DFT results

Compound & Symmetry & Functional & Volume [Å3/atom] \\
\hline
Sr3TiN3H & Cmcm, no. 63 & r²SCAN+rVV10 & 16.8 \\